Within PBEsol+DMFT at 600 K with U = 4.5 eV and a fixed double counting, Pd9Pb (Cmmm) (u: 4.5, double counting: fixed, bands: pbesol, kelvin: 600) is found to have a magnetic-ion PDOS normalized to the total DOS at the poorer DMFT gap edge (0 when the gap is absent or determined by a wide band) of 0.00 %. TaMn2Fe6 (Imm2) was studied in r²SCAN+DMFT at 600 K with a fixed double counting, where its magnetic-ion PDOS normalized to the total DOS at the poorer DMFT gap edge (0 when the gap is absent or determined by a wide band) equals 0.00 % and its site-averaged persistent magnetic moment μ_Mn in DMFT equals 3.36 Bohr magnetons. Within r²SCAN+DMFT at 600 K with a fixed double counting, Mn4Al3Si5 (C2) (double counting: fixed, bands: r2scan, kelvin: 600) is found to have a magnetic-ion PDOS normalized to the total DOS at the poorer DMFT gap edge (0 when the gap is absent or determined by a wide band) of 0.00 %. V3Se4 (P63/m) (double counting: fixed, bands: r2scan, kelvin: 600) was studied in r²SCAN+DMFT at 600 K with a fixed double counting, where its magnetic-ion PDOS normalized to the total DOS at the poorer DMFT gap edge (0 when the gap is absent or determined by a wide band) equals 0.00 %.